According to r2SCAN meta-GGA, Sc3SiS2 (space group C2/m) has a lattice constant a of 6.485 Å, a lattice constant b of 11.32 Å and a lattice constant c of 3.739 Å. At the r2SCAN+rVV10 level, a vanadium substitutional on Mo (next to 4 S and 2 Te) in a sheet of ordered MoS₁.₅Te₀.₅ (1-in-12 replacement) shows a net spin moment of the cell of 1 μB and a largest spin moment on one atom of 0.355 μB. According to DFT (PBEsol), the (010) face of O₄Sr₂Zr (space group Pbam, No. 55) (film 15.3 angstroms in thickness) has an electron affinity of 1.31 eV. According to r2SCAN meta-GGA, an In substitutional on Y (In_Y) in yttrium hexaboride (YB₆) (space group Pm-3m, No. 221) (1-in-8 replacement) has a substitution energy of 4.11 eV. At the r2SCAN meta-GGA level, a neutral Te vacancy in LaTeO4F (space group C2/m) (28-atom cell) shows a calculated gap between filled and empty levels of 1.092 eV. According to r2SCAN meta-GGA, CsKNaP (space group P-3m1, No. 164) (remark: doubtful) has a hole mass (harmonic mean over directions) of 1.281 m_e. According to r2SCAN meta-GGA, Sc₈Se (space group P-62m, No. 189) has a density of states within about 0.4 eV of the Fermi level of 1.042 states/eV per atom. According to r2SCAN meta-GGA, the (110) face of Ca₂SrZn₃ (space group P4/mmm, No. 123) (film 7.8 angstroms in thickness) has a density of states within about 0.2 eV of the Fermi level of 0.818 states/eV per atom. According to HSE06 hybrid DFT, a neutral Ca vacancy (4-fold site) in Ca3NbN3 (space group Cmcm) (28-atom cell) has a calculated gap between filled and empty levels of 0.000 eV and a largest spin moment on one atom of 0.116 μB. According to r2SCAN meta-GGA, a neutral vacant Zr site (Va_Zr) (4-fold site) in N₂TiZr₂ (space group C2/m, No. 12) (relative to the pure elements, supercell of 30 atoms) has a formation energy of 3.91 eV. According to r2SCAN meta-GGA, the (110) face of CN₄Ti₅ (space group I4/mmm, No. 139) (film 4.2 angstroms in thickness) has a mean distance to the nearest neighbour of 2.049 Å, a distance between the film's outermost nuclei of 2.253 Å and a shortest distance between two atoms of 2.025 Å. At the DFT-LDA level, an Ir substitutional on Al (Ir_Al) (4-fold site) in rhombohedral tetraaluminium tricarbide (space group R-3m, No. 166) (1-in-36 replacement) (remark: doubtful: it includes the strain energy of another functional's geometry) shows a substitution energy of 3.97 eV. According to SevenNet-l3i5 (machine-learned potential), Al₇Co₃Ni₂Pt₂ (space group P2/m, No. 10) has a bulk modulus of 178 GPa. According to DFT-LDA, P substituting for Ge (next to 2 Ge and 2 Sn) in SnGe (space group P-4m2) (1 in 16) has a density of states within about 0.4 eV of the Fermi level of 0.136 states/eV per atom. At the optB88-vdW level, InTa₃ (space group Pm-3n, No. 223) shows a calculated band gap of 0.00 eV. According to SevenNet-0 (machine-learned potential), a neutral H interstitial defect (Hᵢ) in Co₅Ti₆ (space group Cmmm, No. 65) (in the titanium-rich limit, using a cell of 33 atoms) has a formation energy of -0.28 eV.